Crystal  Symmetry  System  Functional  Remark  Result
otherwise H-saturated Si(111)  -  reaction Si3H8(g) → SiH(SiH3)2* + H* (dissociative adsorption) at two neighbouring top atoms (bare Si and bare Si), 1.15 nm² slab cell  rev-vdW-DF2//r2SCAN+rVV10  not checked against measurements  binding energy before reaction (negative if bound) -0.66 eV; energy of the product relative to the separated reactants -2.74 eV
zinc-blende GaP  -  Ga(P), global-minimum configuration found for each charge state  DFT (r2SCAN)  the spin is unsure; not checked against measurements  relaxation volume in charge state 0 7.9 Å³; lower bound over defect orientations of the formation energy change per unit tensile biaxial strain in the (001) plane, defect charge 0 -77 meV/%; maximum dE_f/dε over defect orientations for biaxial tensile strain in the (001) plane, charge state 0 -36 meV/%; lowest slope of formation energy vs. tensile strain among defect orientations, uniaxial stress along [110], charge 0 -70 meV/%; rate of change of the formation energy with uniaxial-stress tensile strain along [110], q = 0, highest value over orientations -6 meV/%
wurtzite GaN  P63mc  Fe on Ga's site next to interstitial Li, charge 0, spin 2, about Cs symmetry, nucleus: N with 1 Li at 1.89 Å, 3 Ga at 1.93 to 1.97 Å and 1 Fe at 2.15 Å, 2.15 Å from the atom with the most spin, mean of 2 alike  r2SCAN on HSE06 geometries  -  ¹⁴N nuclear quadrupole coupling constant -1.07 MHz; site spin magnetisation (Voronoi-cell integration) 0.062 electrons
dissociation of adsorbed CH₃CH₂OH into adsorbed CH₃CHOH and H on PF₃-precovered Rh(111) (3.0 PF₃ per nm²)  -  simulation cell of 1.01 nm² in the surface plane  harmonic transition-state theory on r2SCAN+rVV10//rev-vdW-DF2  the same calculation in rev-vdW-DF2 missed its lab check on clean surfaces' barriers; the slab's lower magnetic state isn't used  log10(k_1/s⁻¹), forward step, T = 200 °C 7.6; log10(k_1/s⁻¹), forward step, T = 300 °C 8.5; log10(k_1/s⁻¹), forward step, T = 400 °C 9.2; log10 of the reverse reaction rate per site in s⁻¹ at unit coverages and 300 °C 5.8
TiN(100) with 3 F substituted for each N at 1.4 per nm², from the bare surface  -  recoil ejection of TiF from the surface, outward-normal kick to the whole TiF group, 4 Ti-N and 1 Ti-F bonds to the surface, Ti 1.79 Å below the highest atom, 0.71 nm² cell, 0 K  DFT (r2SCAN)  -  average Bader charge on the bonded N neighbours prior to recoil -1.71 e
amorphous mixed oxide of indium, gallium and zinc in the atomic proportions 3:2:1  -  In atom (bonded to 6 O; 3.94 Å from the defect) at an O vacancy holding one H (charge -1; as H on metal; the missing O was bonded to 2 In and 1 Ga; nearest metals Ga at 1.7 Å, In at 1.8 Å, In at 2.2 Å, Ga at 3.1 Å and Ga at 3.4 Å)  DFT (r2SCAN)  not checked against measurements; a learned potential made the glass; it may ionize in a larger cell; metals trap two of the electrons, and in HSE06 such forms are almost never as stable as charge +1; without the cell's charged background, about 0.2 eV higher per unit of positive charge; with the core hole its sign may differ  initial-state In 1s binding energy relative to the average for indium in the defect-free film -0.09 eV; defect-induced initial-state shift in the In 1s binding energy of the same atom -0.34 eV
θ-Al₂O₃  -  F(O)–Hf(Al), global-minimum configuration found for each charge state  DFT (r2SCAN)  not checked against measurements  lowest principal elastic dipole moment at charge 0 (positive sign: defect expands the lattice) 10.8 eV; intermediate eigenvalue of the elastic dipole tensor in charge state 0 (positive for lattice expansion) 14.7 eV; maximum eigenvalue of the elastic dipole tensor P_ij for q = 0 (positive = expansive) 23.7 eV
F-covered α-cristobalite SiO₂(101) (F coverage = 4.9 nm⁻²)  -  O atom (bonded to C and Al, and to Si of the surface) of intact adsorbed AlMe2(OiPr), surface coverage 0.61 nm⁻²  HSE06 ΔSCF on r2SCAN+rVV10 geometries  its lab check passed, but had no case like this  O 1s binding energy (referenced to the vacuum level of the adsorbate-free surface, calibrated to one measured line) 539.56 eV; O 1s CLS relative to the substrate component 0.58 eV
aqueous conversion of [As(PO4)(OH)2]²⁻ (trigonal pyramidal, singlet, ligand bound by 1 phosphoryl O) to [AsO(HPO4)(OH)]²⁻ (trigonal pyramidal, singlet, ligand bound by 1 phosphoryl O, protonated at phosphoryl O)  -  balanced by liquid water; ligand, in any protonation state: phosphate  r2SCAN-D4/SMD//B3LYP-D4 with no outer waters  not checked against measurements  standard Gibbs energy change (ΔG°, 25 °C) 7.0 kJ mol⁻¹
a-In-Ga-O (cation ratio In:Ga = 3:1)  -  O atom (neighbours In at 2.14 Å (which has 4 O), In at 2.21 Å (6 O), In at 2.27 Å (5 O), In at 2.27 Å (6 O); 2.16 Å from the defect) at an O vacancy (charge +2; the missing O was bonded to 3 In and 1 Ga; nearest metals In at 2.1 Å, In at 2.2 Å, In at 2.6 Å, Ga at 2.6 Å and In at 3.6 Å)  HSE06 ΔSCF on r2SCAN geometries  not checked against measurements; a learned potential made the glass; without the cell's charged background, about 0.2 eV higher per unit of positive charge  ΔBE(O 1s) relative to the O mean in the defect-free film 0.60 eV
O-deficient site (V_O) with added N close to the a-Al₂O₃/a-InGaZnO₄ interface  -  within non-crystalline InGaZnO₄, 1.6 Å from interface no. 2  hybrid DFT (HSE06)  one site in one model; the glass itself may hold the carrier; includes a wider rearrangement of the stack; an unsure charge correction; this method missed its lab check  +5/+4 CTL referenced to the VBM of amorphous InGaZnO₄ 1.90 eV; +4/-1 CTL referenced to the VBM of amorphous InGaZnO₄ 2.14 eV
the reactant complex of the gas-phase ligand exchange Pt(CH3)2(CO)2 + AlH3 → PtH(CH3)(CO)2 + AlH2(CH3)  -  singlet  PW6B95-D3(BJ)//ωB97X-D3(BJ)  not checked against measurements  enthalpy relative to the separated reactants at 298 K -49.2 kJ mol⁻¹
4H-CSi  P6₃mc  Mo(Si), 4H polytype, charge 0, spin 1, on the quasi-cubic site of Si, about C3v symmetry, nucleus: Mo with 4 C at 2.02 to 2.07 Å, part of the defect and with the most spin  DD-PBE0 on HSE06 geometries  -  site spin magnetisation (Voronoi-cell integration) 1.524 electrons
a Ga dangling bond (backed by three N) with added F near the interface of SiO2 on GaN(1-100)  -  0.7 Å into the GaN from interface 2  DFT (r2SCAN)  one site in one model; the site was built around H, so may be tight; a lower structure may be missing; not checked against measurements  energy required to remove the F atom to a free neutral atom at fixed defect charge 0 5.32 eV; binding energy of F in the p-type limit (E_F at the GaN VBM, free-atom reference, positive if bound) 3.08 eV; F binding energy relative to the gas-phase atom (positive when bound, E_F midway between the VBM and CBM of GaN) 4.26 eV; energy released on binding a free F atom with the Fermi level at the bottom of the GaN conduction band 5.32 eV
Si₂Ti  Cmcm  vacancy-assisted Ag migration, on the Si site, paired with a V_Si, axes a < c < b  DFT (r2SCAN)  this method missed its lab check  E_a for diffusion at constant c_v 1.04 eV
amorphous InGaZnO₄ with a surface OH density of 6.9 nm⁻²  -  C atom (in C8H23N2Si; bonded to 2 H, N and C; one of 4 alike) of reacted SiH2(NEt2)2 (turned into C8H23N2Si (with H from the slab, on Ga and O)), surface coverage 0.43 nm⁻²  HSE06 ΔSCF on r2SCAN+rVV10 geometries  not checked against measurements; one small patch, and a learned potential made the glass; the surface is metastable, as it has a lower form; other products may be lower  C 1s core-electron binding-energy shift referenced to the C with 2 H, N and C neighbours in gas-phase bis(diethylamino)silane -0.37 eV
aqueous-phase [Hg(C₂H₄NO₂)(OH)]  -  T-shaped, singlet, ligand bound by 1 amine N and 1 carboxyl O; ligand, in any protonation state: glycinate  ωB97M-V/SMD//B3LYP-D4 with 12 explicit outer waters  -  combined IAO charge of all outer-sphere H2O molecules -0.17 e
hydroxylated anatase TiO2(001), with 4.7 terminal OH per nm²  -  reaction O-H* + Ti(OtBu)4 → O-Ti(OtBu)3* + tBuOH (first ligand exchange), 1.28 nm² cell  rev-vdW-DF2//r2SCAN+rVV10  not checked against measurements; crowded by its periodic images  binding energy before reaction (negative if bound) -1.17 eV
monoclinic O₂Zr  P2₁/c  C(O)–Sr(Zr), charge +1, spin 1/2, on the O site with 3 Zr at a mean 2.09 Å, about C1 symmetry, nucleus: O with 4 Zr at 2.09 to 2.35 Å, 2.58 Å from the atom with the most spin  PBEsol on HSE06 geometries  this charge is never the stable one  isotropic hyperfine parameter a for ¹⁷O -1.70 MHz; ¹⁷O dipolar hyperfine coupling T (A∥ = a_iso + 2T) -2.39 MHz; ¹⁷O quadrupole coupling constant -1.20 MHz; site spin magnetisation (Voronoi-cell integration) 0.021 electrons
Ge_Si close to the SiO₂–Si₃N₄ interface  -  0.9 Å deep in the a-SiO₂ layer measured from interface 2, bonded to 1 N and 3 O  TASK  one site in one model; the same calculation in HSE06 missed its lab check  0/-2 CTL referenced to the VBM of amorphous Si₃N₄ 2.78 eV
SiHCl₃* → SiHCl₂* + Cl* on δ-Ni₂Si(100) (axes b < a < c), Ni termination, 22.9 Ni per nm² precoverage  -  simulation cell of 1.05 nm² in the surface plane  r2SCAN+rVV10//rev-vdW-DF2  the same calculation in rev-vdW-DF2 missed its lab check on clean surfaces' barriers; may include the slab's own magnetism; the saddle is mainly another motion than the bond's breaking  reverse barrier referenced to the products adsorbed separately 2.77 eV; transition-state energy referenced to the vapor-phase reactant -0.81 eV
a-Ga-Zn-O (cation ratio Ga:Zn = 5:1)  -  Ga atom (bonded to 4 O; 3.31 Å from the defect) at an O vacancy with one H 2.9 Å away (charge -1; as H on metal; the missing O was bonded to 3 Ga; the metals nearest to the vacant site are Ga at 1.6 Å, Ga at 1.6 Å, Ga at 2.1 Å, Ga at 3.4 Å and Ga at 3.4 Å)  DFT (r2SCAN)  not checked against measurements; a learned potential made the glass; metals trap two of the electrons; without the cell's charged background, about 0.2 eV higher per unit of positive charge; with the core hole its sign may differ  initial-state Ga 1s binding energy relative to the average for gallium in the defect-free film -0.21 eV; defect-induced initial-state shift in the Ga 1s binding energy of the same atom 0.06 eV
2H-MoTe2 (P63/mmc) with N on 6.25% of the Te sites (1.6×10²¹ cm⁻³)  -  bulk layered crystal, periodic array of neutral dopants, at the undoped r2SCAN+rVV10 lattice, no spin-orbit coupling  r2SCAN on r2SCAN+rVV10 geometries  not checked against measurements  calculated undoped band-gap energy E_g0 0.878 eV
adsorbed Cr monomer on ML 1T-PtSe₂  -  -  r2SCAN+rVV10  this method missed its lab check on metal adatoms; may depend on the cell and k-mesh  ΔE_ads from the free atom (negative = exothermic) -1.681 eV
CH₃O on Cp-precovered Ru(101̄5) (1.8 Cp/nm²)  -  simulation cell of 1.69 nm² in the surface plane  r2SCAN+rVV10//rev-vdW-DF2  the same calculation in rev-vdW-DF2 missed its lab check on clean surfaces  formation energy taking CH₄(g), H₂O(g) and H₂(g) as reference states 0.07 eV
initially bare rutile SnO2(110), after replacing 1.6 O per nm² by S  -  reaction O(surface) + H2S(g) → S(surface) + H2O(g), 1.29 nm² cell  HSE06//r2SCAN+rVV10  not checked against measurements; sensitive to the slab's thickness  integral reaction energy at this coverage, averaged from zero coverage -0.73 eV; interval-averaged reaction energy (coverage from 0.8/nm² to the current coverage) -0.69 eV
a Si vacancy near the interface of Si2N2O on Si(001)  -  9.0 Å into the Si from interface 2, at a site bonded to 4 Si, Fermi level at the VBM of Si, against Si  hybrid DFT (HSE06)  one site in one model; not checked against measurements  formation energy, charge state +2 4.03 eV
Y–Si co-doped polar o-phase ZrO₂ (Pca2_1) with Y on 12.5% and Si on 6.25% of cation sites, compensated by vacancies on 3.12% of O sites  -  fully relaxed, single Zr₂₆Y₄Si₂O₆₂ SQS  r2SCAN+rVV10  -  average transverse effective charge Z*_T of Y 4.00 e; average transverse effective charge Z*_T of Zr 5.29 e; average transverse effective charge Z*_T of Si 3.88 e; average transverse effective charge Z*_T of O -2.60 e
transition state for the gas-phase protolysis reaction IrF₆ + CH₃SH → Ir(CH₃S)F₅ + HF  -  quartet path, step 2 of 2  ωB97X-D3(BJ)  -  interatomic distance R(Ir-F) for the bond cleaved during the reaction 2.25 Å; Mayer bond order of the reaction's scissile Ir–F bond 0.28; interatomic distance R(H-S) for the bond cleaved during the reaction 3.81 Å; Mayer bond order of the reaction's scissile H–S bond 0.00; Ir–S distance (bond formed in the reaction) 3.32 Å; bond order (Mayer) of the Ir–S bond formed on going from reactants to products 0.21
regular C-C bond with added NH near the interface of SiO2 on the polar faces of 4H-SiC (model 4)  -  1.1 Å from the SiO₂/4H-SiC(0001) Si-face interface (interface 1), on the 4H-SiC side  HISS  one site in one model; shallow levels aren't counted; a lower structure may be missing; the defect moves or rebonds away from this site; its depth differs with its charge  stable charge state at the VBM of 4H-SiC 2 e; stable defect charge in the n-type limit (E_F = E_CBM) of 4H-SiC 0.00 e
ZnF₂ (101)  -  reaction ZnCl* + F* + HCl(g) → ZnCl2* + HF(g) at a top Zn atom (originally bonded to 5 F), lateral cell area of 1.32 nm²  RPBE//r2SCAN+rVV10  not checked against measurements; a state may be metastable  ligand-uptake reaction energy -0.13 eV
an As vacancy near the interface of HfO2 on In-terminated InAs(001)  -  5.0 Å into the InAs from interface 1, the upper cation-terminated (001) face of InAs against HfO2, at a site bonded to 4 In  hybrid DFT (HSE06)  one site in one model; one charge is only metastable; this method missed its lab check; includes rebonding  trap energy E_T − E_v in InAs band-edge reference, vertical transition +2 → +1 0.53 eV; Franck-Condon shift in the final state of the +2 → +1 charge transition 0.81 eV; mass-weighted displacement ΔQ between charge states +2 and +1 11.0 amu^½ Å